* Pd7Cd (space group Fm-3m): r²SCAN ρ 11.59 g/cm³, average nearest-neighbour interatomic distance 2.790 Å, cell parameter a 7.891 Å, average Cd-site bond length (12 nearest neighbors) 2.790 Å
* Pt3SSe3Te2 (space group No. 8), biaxial ε∥ = -1%, (001) plane: rMS-RPBEl electronic DOS in a window of about ±0.2 eV centered on the Fermi energy 0.278 states/eV per atom
* CdHgZn3Se5 (space group Imm2): Stillinger-Weber (force field) volume 24.7 A^3/atom
* La4Cu4As3P (space group No. 44), at p = 6 GPa: LAK electronic DOS in a window of about ±0.4 eV centered on the Fermi energy 0.578 states/eV per atom
* CsRb3S2 (space group No. 115): PBEsol (remark: without LO-TO splitting) top zone-centre optical mode 178 cm⁻¹
* SiGe2 (space group No. 20): B1WC theoretical band gap 1.42 eV
* La2Pt4GaAl3 (space group P-4m2): r²SCAN volume 19.5 A^3/atom
* TaW6Mo (space group No. 123): BLYP electronic DOS in a window of about ±0.2 eV centered on the Fermi energy 0.404 states/eV per atom
* scheelite-type barium molybdate, biaxial ε∥ = -1.5%, (001) plane: B3PW91 theoretical band gap 6.05 eV; vs measured: unstrained BaMoO4 (scheelite, I41/a): optical gap = 4.3 eV (powder, solid-state synthesis at 900 C, crystallite size 154 nm, UV-Vis absorption)
* TaNb5Ir2 (space group P-4m2): SevenNet-l3i5 (machine-learned potential) formation energy per atom -0.40 eV per atom
* carbon tetrafluoride (space group No. 36): r2SCAN+rVV10 CBM effective mass 0.68 m_e
* InAl5As4Sb2 (space group No. 156): r²SCAN (remark: doubtful: the gap is so narrow that the bands may be crossed or inverted) theoretical band gap 0.07 eV
* C8H8Sb2Se2 (space group No. 15), at p = 3 GPa: r2SCAN+D3(BJ) electronic DOS in a window of about ±0.4 eV centered on the Fermi energy 0.156 states/eV per atom
* Pb5SnS6 (space group No. 12): WC formation energy per atom -0.61 eV per atom
* In5SbS4Te5 (space group No. 156): r2SCAN+D3(BJ) formation energy per atom -0.46 eV per atom
* CH3Cl (space group No. 36): PET-OMAD-S+D3(BJ) (machine-learned potential) volume 10.7 A^3/atom
* C10H8N2 (space group No. 14), at p = 1.5 GPa: HSE06+D3 CBM effective mass 4.27 m_e
* Ta4BC (space group No. 127): HSE06 electronic DOS in a window of about ±0.4 eV centered on the Fermi energy 0.365 states/eV per atom
* Mg2Zn5O7 (space group No. 44), Imm2-ordered, unlike-pair fraction 29%: r²SCAN volume 11.8 A^3/atom
* Mg2MnSe3 (space group Imm2), at 4 GPa: PBEsol+DMFT largest long-lived d-shell local moment in the paramagnetic state 4.775 μB, maximum instantaneous local moment of a d shell 4.798 μB
* Hf2VS2Se4 (space group No. 8), biaxial ε∥ = +1%, (001) plane: vdW-DF2 (remark: doubtful: the result may owe much to the strain of another method's geometry) electronic DOS in a window of about ±0.2 eV centered on the Fermi energy 0.492 states/eV per atom
* MgCu2I4 (space group I-42m): PBEsol hole effective mass mh* harmonically averaged over directions 0.685 m_e, VRH shear modulus G 9.95 GPa, Young's modulus (Voigt–Reuss–Hill average) 25.83 GPa, elastic constant C11 31.55 GPa, elastic constant C12 20.06 GPa
* YPtPO (space group No. 129): LDA (VWN) electronic DOS in a window of about ±0.2 eV centered on the Fermi energy 0.369 states/eV per atom
* Ta8Co3NiAl12 (space group No. 166), at p = 2.5 GPa: PBEsol electronic DOS in a window of about ±0.4 eV centered on the Fermi energy 0.728 states/eV per atom
* KNbO3 (space group Amm2), at 5 GPa: mTASK (remark: doubtful) hole effective mass mh* harmonically averaged over directions 1.490 m_e
* TiPdSi (space group No. 186): MACE-MPA-0 (machine-learned potential) (remark: doubtful: it relaxed to a cell whose proportions differ from the given one's by over 8%) compression modulus 118 GPa
* In6AlGaPtO8 (space group No. 216): r²SCAN theoretical band gap 1.17 eV
* WMo3Se8 (space group No. 187): GW (G0W0 from r2SCAN) theoretical band gap 1.30 eV
* YAl6BN8 (space group No. 156): PBEsol (remark: without LO-TO splitting) top zone-centre optical mode 1124 cm⁻¹
* Ag8Pb (space group No. 139): PBEsol (remark: doubtful) electronic DOS in a window of about ±0.2 eV centered on the Fermi energy 0.227 states/eV per atom
* LuNiIn2 (space group No. 63), biaxial ε∥ = +1.2%, (001) plane: r²SCAN cell parameter a 4.292 Å, unit-cell parameter b 10.38 Å, c-axis length 7.229 Å, ρ 9.558 g/cm³, average nearest-neighbour interatomic distance 2.697 Å, smallest first-neighbour distance of indium 2.633 Å
* Ge2SnSiO8 (space group Pmmm): PBEsol volume 9.8 A^3/atom